monoclinic NbSe₂I₂ in C2/m by r2SCAN+rVV10 => energy cost of exfoliation per unit area (ΔE_exf) 14.3 meV/Å^2, layer exfoliation energy (ΔE_exf) 62 meV atom⁻¹, monolayer ionization potential 5.47 eV
hexagonal BN in P6₃/mmc by r2SCAN+rVV10 => energy cost of exfoliation per unit area (ΔE_exf) 16.7 meV/Å^2, layer exfoliation energy (ΔE_exf) 45 meV atom⁻¹, E_exf (lower-energy stacking) 21.7 meV/Å^2, monolayer ionization potential 6.04 eV
V2CSe2 in P-3m1 by r2SCAN+rVV10 => energy cost of exfoliation per unit area (ΔE_exf) 25.8 meV/Å^2, layer exfoliation energy (ΔE_exf) 43 meV atom⁻¹, density of states D(EF) of the free-standing layer 0.20 per eV per atom, VB–CB overlap (monolayer) 0.34 eV, Φ_monolayer 5.14 eV
monoclinic zirconium telluride ZrTe₅ in Cm by r2SCAN+rVV10 => energy cost of exfoliation per unit area (ΔE_exf) 18.1 meV/Å^2, layer exfoliation energy (ΔE_exf) 84 meV atom⁻¹, vacuum level difference between the two sides of the monolayer 0.02 eV
monoclinic ordered PdTe₁.₆Se₀.₄ in Cm by r2SCAN+rVV10 => energy cost of exfoliation per unit area (ΔE_exf) 38.4 meV/Å^2, layer exfoliation energy (ΔE_exf) 177 meV atom⁻¹, vacuum level difference between the two sides of the monolayer 0.28 eV
monoclinic zinc tungsten oxide ZnWO₄ in C2/c by r2SCAN+rVV10 => energy cost of exfoliation per unit area (ΔE_exf) 26.6 meV/Å^2, layer exfoliation energy (ΔE_exf) 51 meV atom⁻¹, E_exf (lower-energy stacking) 33.2 meV/Å^2
HAsTeO5 in P21/c by r2SCAN+rVV10 => energy cost of exfoliation per unit area (ΔE_exf) 24.4 meV/Å^2, layer exfoliation energy (ΔE_exf) 45 meV atom⁻¹, monolayer ionization potential 8.04 eV
monoclinic PuSbI₆ in C2 by r2SCAN+rVV10 => energy cost of exfoliation per unit area (ΔE_exf) 11.3 meV/Å^2, layer exfoliation energy (ΔE_exf) 70 meV atom⁻¹, E_exf (lower-energy stacking) 11.6 meV/Å^2
rhombohedral Ta₂PTe₂ in R3̄m by r2SCAN+rVV10 => energy cost of exfoliation per unit area (ΔE_exf) 21.4 meV/Å^2, layer exfoliation energy (ΔE_exf) 50 meV atom⁻¹, E_exf (lower-energy stacking) 24.6 meV/Å^2, density of states D(EF) of the free-standing layer 0.36 per eV per atom, Φ_monolayer 4.44 eV
IrBi2 in C2/m by r2SCAN+rVV10 => energy cost of exfoliation per unit area (ΔE_exf) 40.1 meV/Å^2, layer exfoliation energy (ΔE_exf) 164 meV atom⁻¹, density of states D(EF) of the free-standing layer 0.49 per eV per atom, Φ_monolayer 3.90 eV, geometric thickness of one layer (without vdW radii) 3.93 Å
Y4TeS2 in R-3m by r2SCAN+rVV10 => energy cost of exfoliation per unit area (ΔE_exf) 140.6 meV/Å^2, layer exfoliation energy (ΔE_exf) 273 meV atom⁻¹, density of states D(EF) of the free-standing layer 0.29 per eV per atom, VB–CB overlap (monolayer) 0.53 eV, Φ_monolayer 3.53 eV
monoclinic nickel gold fluoride NiAu₂F₈ in C2 by r2SCAN+U+rVV10 => energy cost of exfoliation per unit area (ΔE_exf) 21.4 meV/Å^2, layer exfoliation energy (ΔE_exf) 58 meV atom⁻¹, monolayer ionization potential 8.46 eV
AgBi2F12 in P-1 by r2SCAN+rVV10 => energy cost of exfoliation per unit area (ΔE_exf) 19.7 meV/Å^2, layer exfoliation energy (ΔE_exf) 33 meV atom⁻¹, monolayer ionization potential 9.89 eV
rhombohedral CmH₂Br in R3̄m by r2SCAN+rVV10 => energy cost of exfoliation per unit area (ΔE_exf) 15.1 meV/Å^2, layer exfoliation energy (ΔE_exf) 24 meV atom⁻¹, monolayer ionization potential 5.78 eV
monoclinic AsP₃ in Pm by r2SCAN+rVV10 => energy cost of exfoliation per unit area (ΔE_exf) 23.5 meV/Å^2, layer exfoliation energy (ΔE_exf) 91 meV atom⁻¹, E_exf (lower-energy stacking) 25.7 meV/Å^2, vacuum level difference between the two sides of the monolayer 0.30 eV, geometric thickness of one layer (without vdW radii) 2.22 Å
monoclinic InTeI in P2₁/c by r2SCAN+rVV10 => energy cost of exfoliation per unit area (ΔE_exf) 12.9 meV/Å^2, layer exfoliation energy (ΔE_exf) 70 meV atom⁻¹, monolayer ionization potential 6.38 eV